Simulation summary

formula; space group; case; method; remark; result
gaseous Re(OH)4⁻; -; triplet, anion of: tetrahydroxorhenium; B2GP-PLYP-D3(BJ)//ωB97X-D3(BJ); a ground state's spin is unsure; ΔEel(triplet → quintet) 0.07 eV
CN adsorbed on Si-terminated tetragonal WSi2(112); -; -; r2SCAN+rVV10//rev-vdW-DF2; the same calculation in rev-vdW-DF2 missed its lab check; formation energy E_f with respect to gaseous CH₄, NH₃ and H₂ 2.54 eV
pseudomorphic Ir overlayer on Cu(110); -; -; r2SCAN+rVV10; -; misfit strain εm of the film, referenced to its own fcc (110) (tensile positive) -7.1 %
Ni at the Σ3 (111) symmetric tilt boundary about [1-10] in bcc W; -; interstitial occupancy, solute areal density of 5.75×10¹⁴ cm⁻²; DFT (r2SCAN); -; "minimum Ni-W distance 2.33 Å; net atomic charge of the Ni solute from Bader analysis -0.69 e; expansion normal to the boundary relative to the clean boundary 0.49 Å"
InN; P63mc; I1 stacking fault on (0001), under 3% compressive strain along the plane's normal, counting the work against that constant stress, repeated every 47 Å; DFT (r2SCAN); not checked against measurements; "calculated bandgap narrowing 0.039 eV; valence band maximum relative to that of the perfect crystal 0.022 eV; conduction-band-edge shift with respect to the defect-free crystal, ΔE_CBM -0.017 eV"
the gas-phase dissociation SiOF2⁻ → SiOF + F⁻; -; -; ωB97M-V//ωB97X-D3(BJ); not checked against measurements; fragmentation energy at 0 K 4.31 eV
gas-phase reaction SnH3(OMe) → SnH3 + OMe; -; -; r2SCAN-D4//PBE0-D3(BJ); not checked against measurements; ΔH_diss(298 K) of the bond 295.6 kJ mol⁻¹
bare copper(111); -; full inhibitor layer of trichloro(propyl)silane (bound by Si(nPr)Cl3 → SiC3H7Cl2* + Cl*), grafting density 2.0 molecules/nm², 1.48 nm² simulation cell; RPBE//r2SCAN+rVV10; r2SCAN+rVV10 missed its lab check on layers' densities and losses; "mean per-molecule reaction energy (ΔE) 0.79 eV; re-adsorption reaction energy of the least strongly bound molecule 1.11 eV"
the gas-phase dissociative ionization e⁻ + SiHFBr → SiHBr⁺ + F + 2 e⁻; -; -; CCSD(T)//ωB97X-D3(BJ); not checked against measurements; thermochemical threshold at 0 K 14.09 eV
Sc3TlB; Pm-3m; r2SCAN structure; LAK + Boltzmann transport with a constant mean free path; not checked against measurements; "orbital magnetoresistance with the field perpendicular to the current (three-axis average, field × mean free path = 100 T nm) 0.46 %; orbital magnetoresistance with the field perpendicular to the current (three-axis average, field × mean free path = 1000 T nm) 15 %; relative resistivity change from orbital motion in a longitudinal magnetic field, averaged over three axes at Bℓ = 100 T nm 0.15 %; relative resistivity change from orbital motion in a longitudinal magnetic field, averaged over three axes at Bℓ = 1000 T nm 4.6 %"
amorphous-phase HfF₄; -; reaction Hf* + 4 F* + HI(g) → Hf vacancy + HfF3I(g) + HF(g) at a top Hf atom (originally bonded to 6 F), in-plane supercell area: 1.39 nm2; r2SCAN+rVV10; "this method missed its lab check on which materials etch; one site of one small amorphous model"; overall energy of reaction per atom etched 3.31 eV
polar orthorhombic (Pca21) Hf0.5Zr0.5O2 with Sc on 6.25% of the cation sites, compensating vacancies on 1.56% of the O sites and uncompensated vacancies on 3.12% of the O sites; -; stress-free, one quasi-random Hf15Zr15Sc2O61 cell, single domain, axis 1 the long one and 3 along the polarization as counted from fluorite; DFT (PBEsol); not checked against measurements; "elastic constant C11 352 GPa; elastic constant C22 360 GPa; elastic constant C33 351 GPa; elastic constant C23 123 GPa; elastic constant C13 114 GPa; elastic constant C12 144 GPa"
pair of neutral Ne and Pt atoms in vacuum; -; lowest state found, impact parameter b = 0, vs. Ecm; scalar-relativistic MP2; "not checked against measurements; lacks spin-orbit coupling, which matters here"; "distance of closest approach at 1 eV 1.916 Å; distance of closest approach at 3 eV 1.669 Å; distance of closest approach at 10 eV 1.432 Å; distance of closest approach at 30 eV 1.215 Å; distance of closest approach at 100 eV 0.967 Å"
t-HfO₂:Er (P42/nmc) with 6.25% Er on the cation sublattice and 1.56% charge-compensating V_O on the O sublattice; -; fully relaxed Hf₃₀Er₂O₆₃ supercell, one special quasi-random structure; r2SCAN+rVV10; not checked against measurements; orientationally averaged ε∞ 4.72
nitrided SiO₂ layer on (001)-oriented Si; -; "Si atom (bonded to 4 O at 1.60 to 1.61 Å; 4.0 Å into the amorphous SiO2 from the interface) in a stack"; r2SCAN ΔSCF on HSE06 geometries; "atoms' shifts narrowly missed their lab check; one small model of the interface; the frozen core made Si's shifts 12% too large in test molecules; includes this model's interface dipole"; core-level shift (CLS) of Si 2p from its mean binding energy at interior sites of the silicon layer 3.90 eV
non-crystalline In–Ga–Zn oxide with [In]:[Ga]:[Zn] = 3:2:1; -; "O atom (bonded to 1 In, 1 Ga and 1 Zn; 2.63 Å from the defect) at an O vacancy holding two H (charge 0; as two H on metals; the missing O was bonded to 2 In, 1 Ga and 1 Zn; nearest metals Zn at 1.9 Å, Ga at 2.1 Å, In at 2.5 Å, In at 3.1 Å and In at 3.6 Å)"; DFT (r2SCAN); "not checked against measurements; a learned potential made the glass; with the core hole its sign may differ"; "O 1s XPS binding energy shift (initial-state approximation) referenced to the mean of all O sites in the defect-free film -0.19 eV; initial-state contribution to the O 1s binding energy shift, referenced to the same atom with no defect present -0.07 eV"
amorphous Al₂O₃ layer on a bixbyite-structured In₂O₃(001) substrate; -; "O vacancy with added 2 F (charge 0; 0.8 Å into the amorphous Al2O3 from the interface; nearest its centre are F at 0.9 Å, Al at 1.7 Å and F at 1.8 Å) in a stack"; PBEsol on HSE06 geometries; "atoms' shifts narrowly missed their lab check; one small model of the interface; includes a wider rearrangement of the stack"; "defect-induced O 1s core-level binding energy shift (initial-state approximation, single atom at 3.3 Å from the defect centre, lower-valued of 2 groups there) 0.03 eV; defect-induced O 1s XPS binding energy shift in the initial-state approximation for the one atom of the higher-valued of 2 types located 3.3 Å from the center of the defect 0.31 eV; change in initial-state O 1s binding energy caused by the defect at one atom 3.6 Å from its centre -0.07 eV; change in initial-state O 1s binding energy caused by the defect at one atom 3.9 Å from its centre -0.42 eV; change in initial-state O 1s binding energy caused by the defect at one atom 4.0 Å from its centre 0.03 eV; change in initial-state In 3d binding energy caused by the defect at one atom 4.1 Å from its centre 0.33 eV"
a free-standing (100) film of 6 cation layers cut from antipolar orthorhombic (Pbca) ZrO2; -; indexed on a 10.1 × 5.3 × 5.1 Å cell, with 1 × (O replaced by 2 Cl) on each face per 27 Å² cell; r2SCAN+rVV10; not checked against measurements; "mean cation–Cl bond length for 2-coordinate Cl at the surface 2.62 Å; average net atomic charge (Bader) of surface chlorine with 2 cation neighbors -0.64 e; mean cation–O bond length for 2-coordinate O at the surface 1.91 Å; average net atomic charge (Bader) of surface oxygen with 2 cation neighbors -1.14 e; mean cation–O bond length for 4-coordinate O at the surface 2.19 Å; average net atomic charge (Bader) of surface oxygen with 4 cation neighbors -1.36 e"
bare TiN(100) surface; -; "reaction Hf(NEtMe)4 → C12H31HfN4* + H* (by C-H scission, with the H going to the surface's N; Hf(NEtMe)4 = tetrakis(ethylmethylamido)hafnium), 1.16 nm² periodic slab model"; r2SCAN+rVV10; crowded by its periodic images; "q_Bader of the reacting Ti atom at the transition state 1.81 e; q_Bader of the reacting N atom at the transition state -1.71 e; q_Bader of the reacting C atom at the transition state -0.07 e; q_Bader of the reacting H atom at the transition state 0.35 e"
bare (0001) surface of α-Al₂O₃; -; "surface Al atom (bonded to 3 O, and to S of the adsorbate; 0.3 Å above the adsorbate-free surface's top heavy atom) beside intact adsorbed H2S, θ = 0.73 nm⁻²"; HSE06 ΔSCF on r2SCAN+rVV10 geometries; "its lab check passed, but had no case like this; at best metastable, as a reacted form is lower"; Al 2p3/2 chemical shift referenced to the substrate's own Al 2p3/2 line -0.03 eV
a-Si₃N₄ with 4.3 NH₂/nm² and 4.3 NH/nm²; -; "reaction N-H* + Mo(NtBu)2(NMe2)2 → N-Mo(NtBu)2(NMe2)* + HNMe2 (Mo(NtBu)2(NMe2)2 = bis(tert-butylimido)bis(dimethylamido)molybdenum) at a full inhibitor layer of acetylacetone (enol) (bound by Hacac + NH2* → C5H7O2* + NH3; 3.4 per nm²), less one molecule per cell,, in-plane cell area 1.16 nm², pressure of the gas 10 Pa"; transition-state theory on ωB97M-V//r2SCAN+rVV10; "not checked against measurements; crowded by its periodic images; from a constrained structure, not a true saddle; its edge-sharing tetrahedra may be unusually reactive; one patch of a glass that a learned potential made; the slab has a lower form; with estimated vibrations"; "Arrhenius activation energy Ea with the adsorbed state as initial state, T = 250 °C 3.23 eV; log10 of the forward rate constant from the adsorbed state (s⁻¹) at 250 °C -20.4"
gas-phase dissociation Ti(iPr)(OMe)3⁺ → Ti(OMe)3⁺ + iPr; -; -; ωB97M-V//ωB97X-D3(BJ); not checked against measurements; fragmentation energy at 0 K 1.45 eV
gas-phase reaction SiMe3(OMe) + NH3 → SiMe2(NH2)(OMe) + CH4; -; -; transition-state theory on CCSD(T)//PBE0-D3(BJ); "not checked against measurements; the barrier from the reactants' complex may be much higher"; "lg(k′/s⁻¹) at 200 °C and 100 Pa coreactant partial pressure, pseudo-first-order -20.5; lg(k′/s⁻¹) at 300 °C and 100 Pa coreactant partial pressure, pseudo-first-order -16.6; lg(k′/s⁻¹) at 400 °C and 100 Pa coreactant partial pressure, pseudo-first-order -13.8"
gas-phase dissociative ionization e⁻ + GeMe3Br → GeMe2Br⁺ + CH3 + 2 e⁻; -; -; PBE0-D3(BJ)//ωB97X-D3(BJ); not checked against measurements; thermochemical threshold at 0 K 10.14 eV
MoH2Cp2 adsorbed on Si-terminated Mo3Si(110); -; -; detailed balance with unit sticking on r2SCAN+rVV10//rev-vdW-DF2; the same calculation in rev-vdW-DF2 missed its lab check on binding energies; "log10 of the desorption rate constant in s⁻¹ at 200 °C 2.3; log10 of the desorption rate constant in s⁻¹ at 300 °C 5.0; log10 of the desorption rate constant in s⁻¹ at 400 °C 6.8"
cubic diamond (carbon); -; substitutional niobium atom (NbC), q = -1, 2 unpaired spins, without phonon-carrier scattering; r2SCAN + T-matrix and Boltzmann transport; "this method missed its lab check on dopants that give free carriers; leaves out scattering by the defect's spin or reorientation"; "defect concentration at which κ_latt(300 K) is 10% below its defect-free value 1.3e+18 cm⁻³; defect concentration at which κ_latt(300 K) is 50% below its defect-free value 1.8e+19 cm⁻³"
pair of neutral S and Br atoms in vacuum; -; different orbitals for different spins, lowest state found; scalar-relativistic LDA; unlike r2SCAN's; N↑ − N↓ at 0.5 Å separation 3
loss of one H atom from adsorbed CHCCHCCH to the Al/Co-terminated CoAl(110) surface, leaving CHCCHCC* and H*; -; -; harmonic transition-state theory on RPBE//rev-vdW-DF2; -; "log10 kf(200 °C) in s⁻¹ 5.1; log10 kf(300 °C) in s⁻¹ 6.5; log10 kf(400 °C) in s⁻¹ 7.6; log10 kb (s⁻¹ per site, unit coverages) at 300 °C 5.2"
AlN; P63mc; basal 30° Shockley partial, Burgers vector 1/3⟨1-100⟩, line along ⟨11-20⟩, glide plane (0001), core structure: shuffle set, without the glide set's core column, dipole array with cores 14 Å apart; HSE06 on r2SCAN geometries; the same calculation in r2SCAN missed its lab check; mean dislocation core energy difference from the lowest r2SCAN structure, averaged over Al and N cores 0.739 eV/Å
the gas-phase reaction CH3C(O)OH + SiCl(OSiH3)3 → HCl + Si(OSiH3)3(OC(O)(CH3)); -; "second reactant: a molecular model of a chloride; surface modeled: silica"; PBE0-D3(BJ)//ωB97X-D3(BJ); not checked against measurements; molar reaction enthalpy ΔrH at T = 298 K -7.9 kJ mol⁻¹
M-phase (P21/c) HfO₂ (001) film with 6 layers of metal ions and vacuum on both sides; -; H₂O coverage of 3 per 26 Å² on each side; one-shot HSE06 on r2SCAN+rVV10 orbitals and geometries; "not checked against measurements; some molecules are loosely bound and turn easily; sensitive to the arrangement of H; the k-mesh can miss a band edge"; E_vac − E_CBM(bulk) averaged over both faces 1.99 eV
Re(0001) bearing 5.7 terrace Cl per nm²; -; etch step *ReCl3 + *Cl → ReCl4(g) (the Re is an adatom, and takes Cl from the terrace), in-plane supercell area: 1.05 nm2; rev-vdW-DF2//r2SCAN+rVV10; not checked against measurements; "energy of reaction to the adsorbed products, desorption energy not included 0.02 eV; reaction energy to the adsorbed product in its lowest form found -0.33 eV"